Computed values

- CdAsP (space group #5): evGW0 theoretical VBM–CBM gap 1.29 eV
- Li2SrSiS4 (space group #121): AFQMC on cohesion (with the RPA's size correction) AFQMC cohesive energy 4.34 eV/atom, relative correlation contribution to the cohesive energy 32 %
- KCaCl3 (space group Pnma): r2SCAN+rVV10 net magnetization 0.00 Bohr magnetons per atom
- MoPd8 (space group #139): r2SCAN meta-GGA modulus of elasticity in shear 70 GPa, E-modulus 187 GPa
- RbSc5S8 (space group C2/m): diffusion Monte Carlo on cohesion (with LDA's fixed nodes) DMC cohesive energy 5.24 eV/atom
- Fe13Ti7O30 (space group #1): HSE06 hybrid DFT theoretical VBM–CBM gap 1.08 eV
- MnCo3Ga4 (space group #123): r2SCAN meta-GGA net magnetization 0.27 Bohr magnetons per atom
- Fe15O16 (space group #1): the RPA on the spins' coupling (on r2SCAN+U's orbitals) RPA energy gain of ferromagnetic over antiparallel alignment -53 meV per magnetic atom
- ZnBeTe2 (space group #115): HSE06 hybrid DFT theoretical VBM–CBM gap 2.54 eV
- PdAu (space group R-3m): the RPA on the bulk modulus (on r2SCAN's orbitals) RPA bulk modulus 178.7 GPa
- Ga2SiSe (space group #33): TASK theoretical direct–fundamental bandgap difference (TASK) 0.10 eV
- Ti10Al3Sb3 (space group #42), double counting: fixed, bands: r2scan, kelvin: 600: r2SCAN+DMFT at 600 K with a fixed double counting, paramagnetic PM-state E_gap (DMFT) 0.0 eV, mass enhancement m*/m from DFT+DMFT 1.22, Sommerfeld constant per formula unit calculated within DMFT 25.4 mJ/(mol K²), max. long-lived local moment mz (DMFT, PM phase) 0.19 Bohr magnetons, largest equal-time local moment ⟨m_z²⟩^(1/2) from dynamical mean-field theory (DMFT) 1.65 Bohr magnetons